Computed values

r²SCAN on HSE06 geometries gives a Ca–Sc defect pair (CaAl–ScAl) in wurtzite AlN (No. 186) (charge +1, spin 1, about Cs symmetry, nucleus: Al with 4 N at 1.85 to 1.91 Å, 1.91 Å from the atom with the most spin, mean of 2 alike) (remark: the isotropic part lacks core polarization) an isotropic component of the aluminum-27 hyperfine interaction of -13.2 MHz and a ²⁷Al dipolar hyperfine coupling b (A∥ = a_iso + 2b) of 0.24 MHz.
HSE06 hybrid DFT gives a N–Si defect pair (NO–SiAl) in sapphire (Al₂O₃) (charge +1, spin 1/2, about C1 symmetry, nucleus: Al with 5 O at 1.82 to 1.99 Å and 1 N at 2.16 Å, 2.16 Å from the atom with the most spin) (remark: the isotropic part lacks core polarization) an isotropic component of the aluminum-27 hyperfine interaction of 1.35 MHz and a ²⁷Al dipolar hyperfine coupling b (A∥ = a_iso + 2b) of 3.56 MHz.